At the PET-OMAD-S+D3(BJ) (machine-learned potential) level, InAl3As4 (Pmm2) shows a volume of 23.4 Å³ per atom. According to PET-OMat-S (machine-learned potential), TaZnPtNi (I-4m2, No. 119) has an energy of formation of -0.36 eV per atom. At the r2SCAN level, BaAu2P4 (Fddd) shows a lowest optical phonon at the zone centre (negative if imaginary) of 21.22 cm⁻¹. According to HSE03, Zr<sub>2</sub>CS MAX phase (P6<sub>3</sub>/mmc, No. 194) (ε<sub>biax</sub> = +3% in the (10-10) plane) has a density of states within about 0.2 eV of the Fermi level of 0.199 states/eV per atom.